Simulation summary

With HSE06 + SOC, we obtain for holes in the valence band of Bi2MgPtO6 (space group No. 14) a S (600 K, doping 1e+18 cm⁻³) of 725 μV/K, a S (600 K, doping 1e+19 cm⁻³) of 527 μV/K, a S (600 K, doping 1e+20 cm⁻³) of 332 μV/K and a S (600 K, doping 1e+21 cm⁻³) of 158 μV/K.
With HSE06 + SOC, we obtain for holes in CaZrTeO6 (space group P-31c) (remark: The holes are so heavy that they may hop rather than move in bands, which the calculation assumes) a S (600 K, doping 1e+18 cm⁻³) of 861 μV/K, a S (600 K, doping 1e+19 cm⁻³) of 662 μV/K, a S (600 K, doping 1e+20 cm⁻³) of 464 μV/K and a S (600 K, doping 1e+21 cm⁻³) of 264 μV/K.
With r²SCAN + SOC, we obtain for electrons in Hg2GeSiAs4 (space group I-4) (remark: The undoped crystal's own electrons and holes change the coefficient by 10 μV/K or more up to 10¹⁸ per cm³ at 300 K, up to 10¹⁸ at 600 K and up to 10¹⁹ at 900 K, and the second set's often at heavier doping and lower temperature too. Those values hang on the gap, and on giving electrons and holes the same relaxation time. r2SCAN usually makes a gap too narrow) a S (600 K, doping 1e+18 cm⁻³) of -55 μV/K and a S (600 K, doping 1e+19 cm⁻³) of -75 μV/K.
With HSE06 + SOC, we obtain for electrons as charge carriers in Rb2NaRhF6 (space group No. 225) a S (600 K, doping 1e+18 cm⁻³) of -757 μV/K, a S (600 K, doping 1e+19 cm⁻³) of -558 μV/K, a S (600 K, doping 1e+20 cm⁻³) of -361 μV/K and a S (600 K, doping 1e+21 cm⁻³) of -169 μV/K.
Calculations on holes in the valence band of TiMo2Se4S2 (space group No. 156) with HSE06 + SOC yield a S (600 K, doping 1e+18 cm⁻³) of 0 μV/K, a S (600 K, doping 1e+19 cm⁻³) of 7 μV/K, a S (600 K, doping 1e+20 cm⁻³) of 67 μV/K and a S (600 K, doping 1e+21 cm⁻³) of 73 μV/K.
With r²SCAN + SOC, we obtain for electrons in orthorhombic-I ZrO2 (space group Pbca) a S (600 K, doping 1e+18 cm⁻³) of -702 μV/K, a S (600 K, doping 1e+19 cm⁻³) of -504 μV/K, a S (600 K, doping 1e+20 cm⁻³) of -310 μV/K and a S (600 K, doping 1e+21 cm⁻³) of -137 μV/K.
Calculations on holes in the valence band of Ag2InGaTe2Se2 (space group No. 5) with r²SCAN + SOC (remark: The undoped crystal's own electrons and holes change the coefficient by 10 μV/K or more up to 10¹⁸ per cm³ at 600 K and up to 10¹⁹ at 900 K, and the second set's often at heavier doping and lower temperature too. Those values, of which some even have their sign reversed, hang on the gap, and on giving electrons and holes the same relaxation time. r2SCAN usually makes a gap too narrow. HSE06 gives these bands a gap of 0.99 eV) yield a S (600 K, doping 1e+18 cm⁻³) of 564 μV/K, a S (600 K, doping 1e+19 cm⁻³) of 395 μV/K, a S (600 K, doping 1e+20 cm⁻³) of 214 μV/K and a S (600 K, doping 1e+21 cm⁻³) of 85 μV/K.
Calculations on electrons as charge carriers in wurtzite GaAs (space group No. 186) with r²SCAN + SOC yield a S (600 K, doping 1e+18 cm⁻³) of -338 μV/K, a S (600 K, doping 1e+19 cm⁻³) of -199 μV/K and a S (600 K, doping 1e+20 cm⁻³) of -131 μV/K.
Calculations on holes in the valence band of ReO2F3 (space group No. 14) with HSE06 + SOC (remark: The holes are so heavy that they may hop rather than move in bands, which the calculation assumes) yield a S (600 K, doping 1e+18 cm⁻³) of 870 μV/K, a S (600 K, doping 1e+19 cm⁻³) of 671 μV/K, a S (600 K, doping 1e+20 cm⁻³) of 473 μV/K and a S (600 K, doping 1e+21 cm⁻³) of 274 μV/K.
Calculations on holes in the valence band of Hf2ON2 (space group No. 139) with r²SCAN + SOC yield a S (600 K, doping 1e+18 cm⁻³) of 742 μV/K, a S (600 K, doping 1e+19 cm⁻³) of 543 μV/K, a S (600 K, doping 1e+20 cm⁻³) of 345 μV/K and a S (600 K, doping 1e+21 cm⁻³) of 150 μV/K.
Calculations on electrons as charge carriers in alpha-B2O3 (space group No. 152) with r²SCAN + SOC yield a S (600 K, doping 1e+18 cm⁻³) of -735 μV/K, a S (600 K, doping 1e+19 cm⁻³) of -537 μV/K, a S (600 K, doping 1e+20 cm⁻³) of -340 μV/K and a S (600 K, doping 1e+21 cm⁻³) of -158 μV/K.
With HSE06 + SOC, we obtain for holes in AgAsSe2 (space group R-3m) a S (600 K, doping 1e+18 cm⁻³) of 59 μV/K, a S (600 K, doping 1e+19 cm⁻³) of 418 μV/K, a S (600 K, doping 1e+20 cm⁻³) of 289 μV/K and a S (600 K, doping 1e+21 cm⁻³) of 118 μV/K.
Calculations on electrons as charge carriers in SrHf(BO3)2 (space group No. 148) with r²SCAN + SOC yield a S (600 K, doping 1e+18 cm⁻³) of -747 μV/K, a S (600 K, doping 1e+19 cm⁻³) of -549 μV/K, a S (600 K, doping 1e+20 cm⁻³) of -353 μV/K and a S (600 K, doping 1e+21 cm⁻³) of -167 μV/K.
With HSE06 + SOC, we obtain for electrons in IrAsS (space group Pca21) a S (600 K, doping 1e+18 cm⁻³) of -525 μV/K, a S (600 K, doping 1e+19 cm⁻³) of -328 μV/K, a S (600 K, doping 1e+20 cm⁻³) of -149 μV/K and a S (600 K, doping 1e+21 cm⁻³) of -58 μV/K.
With r²SCAN + SOC, we obtain for holes in the valence band of Pb3SnTe4 (space group No. 221) (remark: The undoped crystal's own electrons and holes change the coefficient by 10 μV/K or more up to 10¹⁹ per cm³ at 300 K, up to 10²⁰ at 600 K and up to 10²⁰ at 900 K, and the second set's often at heavier doping and lower temperature too. Those values, of which some even have their sign reversed, hang on the overlap, and on giving electrons and holes the same relaxation time. r2SCAN can close a real gap. HSE06 gives these bands no gap) a S (600 K, doping 1e+18 cm⁻³) of -26 μV/K, a S (600 K, doping 1e+19 cm⁻³) of 11 μV/K, a S (600 K, doping 1e+20 cm⁻³) of 148 μV/K and a S (600 K, doping 1e+21 cm⁻³) of 78 μV/K.
With HSE06 + SOC, we obtain for electrons in Tl3SbS4 (space group P-1) a S (600 K, doping 1e+18 cm⁻³) of -524 μV/K, a S (600 K, doping 1e+19 cm⁻³) of -329 μV/K, a S (600 K, doping 1e+20 cm⁻³) of -156 μV/K and a S (600 K, doping 1e+21 cm⁻³) of -58 μV/K.
Calculations on electrons as charge carriers in Pb2O3 (space group No. 148) with r²SCAN + SOC yield a S (600 K, doping 1e+18 cm⁻³) of -626 μV/K, a S (600 K, doping 1e+19 cm⁻³) of -428 μV/K, a S (600 K, doping 1e+20 cm⁻³) of -235 μV/K and a S (600 K, doping 1e+21 cm⁻³) of -81 μV/K.
Calculations on holes in the valence band of AlPS4 (space group No. 112) with HSE06 + SOC yield a S (600 K, doping 1e+18 cm⁻³) of 682 μV/K, a S (600 K, doping 1e+19 cm⁻³) of 484 μV/K, a S (600 K, doping 1e+20 cm⁻³) of 292 μV/K and a S (600 K, doping 1e+21 cm⁻³) of 128 μV/K.
Calculations on electrons as charge carriers in Rb2ZrF6 (space group No. 164) with r²SCAN + SOC (remark: The electrons are so heavy that they may hop rather than move in bands, which the calculation assumes) yield a S (600 K, doping 1e+18 cm⁻³) of -818 μV/K, a S (600 K, doping 1e+19 cm⁻³) of -620 μV/K, a S (600 K, doping 1e+20 cm⁻³) of -422 μV/K and a S (600 K, doping 1e+21 cm⁻³) of -227 μV/K.
With HSE06 + SOC, we obtain for holes in the valence band of WMo3Se4S4 (space group No. 156) a S (600 K, doping 1e+18 cm⁻³) of 602 μV/K, a S (600 K, doping 1e+19 cm⁻³) of 406 μV/K, a S (600 K, doping 1e+20 cm⁻³) of 217 μV/K and a S (600 K, doping 1e+21 cm⁻³) of 75 μV/K.
With HSE06 + SOC, we obtain for electrons as charge carriers in alpha-PbO2-type ZnF2 a S (600 K, doping 1e+18 cm⁻³) of -480 μV/K, a S (600 K, doping 1e+19 cm⁻³) of -285 μV/K and a S (600 K, doping 1e+20 cm⁻³) of -114 μV/K.
With HSE06 + SOC, we obtain for holes in the valence band of MgSeO4 (space group No. 63) a S (600 K, doping 1e+18 cm⁻³) of 775 μV/K, a S (600 K, doping 1e+19 cm⁻³) of 577 μV/K, a S (600 K, doping 1e+20 cm⁻³) of 381 μV/K and a S (600 K, doping 1e+21 cm⁻³) of 198 μV/K.
With HSE06 + SOC, we obtain for electrons as charge carriers in Li2NbO3 (space group No. 12) a S (600 K, doping 1e+18 cm⁻³) of -723 μV/K, a S (600 K, doping 1e+19 cm⁻³) of -525 μV/K, a S (600 K, doping 1e+20 cm⁻³) of -328 μV/K and a S (600 K, doping 1e+21 cm⁻³) of -140 μV/K.
Calculations on holes in the valence band of sodalite-type Sr4Al6O12Se with HSE06 + SOC (remark: The holes are so heavy that they may hop rather than move in bands, which the calculation assumes) yield a S (600 K, doping 1e+18 cm⁻³) of 790 μV/K, a S (600 K, doping 1e+19 cm⁻³) of 591 μV/K, a S (600 K, doping 1e+20 cm⁻³) of 392 μV/K and a S (600 K, doping 1e+21 cm⁻³) of 186 μV/K.
Calculations on electrons as charge carriers in Cu2WSe4 (space group No. 111) with HSE06 + SOC yield a S (600 K, doping 1e+18 cm⁻³) of -644 μV/K, a S (600 K, doping 1e+19 cm⁻³) of -446 μV/K, a S (600 K, doping 1e+20 cm⁻³) of -252 μV/K and a S (600 K, doping 1e+21 cm⁻³) of -88 μV/K.
Calculations on holes in the valence band of La2Ti3O9 (space group No. 12) with r²SCAN + SOC yield a S (600 K, doping 1e+18 cm⁻³) of 784 μV/K, a S (600 K, doping 1e+19 cm⁻³) of 586 μV/K, a S (600 K, doping 1e+20 cm⁻³) of 388 μV/K and a S (600 K, doping 1e+21 cm⁻³) of 191 μV/K.
Calculations on holes in the valence band of δ-WO3 with HSE06 + SOC yield a S (600 K, doping 1e+18 cm⁻³) of 813 μV/K, a S (600 K, doping 1e+19 cm⁻³) of 614 μV/K, a S (600 K, doping 1e+20 cm⁻³) of 417 μV/K and a S (600 K, doping 1e+21 cm⁻³) of 225 μV/K.
Calculations on electrons as charge carriers in 3R-GaSe with HSE06 + SOC yield a S (600 K, doping 1e+18 cm⁻³) of -624 μV/K, a S (600 K, doping 1e+19 cm⁻³) of -428 μV/K, a S (600 K, doping 1e+20 cm⁻³) of -243 μV/K and a S (600 K, doping 1e+21 cm⁻³) of -84 μV/K.
Calculations on holes in rock-salt GaN (space group Fm-3m) with r²SCAN + SOC (remark: The undoped crystal's own electrons and holes change the coefficient by 10 μV/K or more up to 10¹⁸ per cm³ at 900 K, and the second set's often at heavier doping and lower temperature too. Those values hang on the gap, and on giving electrons and holes the same relaxation time. r2SCAN usually makes a gap too narrow. HSE06 gives these bands a gap of 1.90 eV) yield a S (600 K, doping 1e+18 cm⁻³) of 817 μV/K, a S (600 K, doping 1e+19 cm⁻³) of 619 μV/K, a S (600 K, doping 1e+20 cm⁻³) of 422 μV/K and a S (600 K, doping 1e+21 cm⁻³) of 230 μV/K.
With HSE06 + SOC, we obtain for electrons as charge carriers in Ca2SnO2S2 (space group No. 12) a S (600 K, doping 1e+18 cm⁻³) of -697 μV/K, a S (600 K, doping 1e+19 cm⁻³) of -499 μV/K, a S (600 K, doping 1e+20 cm⁻³) of -302 μV/K and a S (600 K, doping 1e+21 cm⁻³) of -115 μV/K.
With HSE06 + SOC, we obtain for holes in the valence band of InSbTe3 (space group No. 11) a S (600 K, doping 1e+18 cm⁻³) of -19 μV/K, a S (600 K, doping 1e+19 cm⁻³) of -14 μV/K, a S (600 K, doping 1e+20 cm⁻³) of 37 μV/K and a S (600 K, doping 1e+21 cm⁻³) of 70 μV/K.
Calculations on electrons in AgBF4 (space group Pnma) with r²SCAN + SOC yield a S (600 K, doping 1e+18 cm⁻³) of -522 μV/K, a S (600 K, doping 1e+19 cm⁻³) of -325 μV/K and a S (600 K, doping 1e+20 cm⁻³) of -145 μV/K.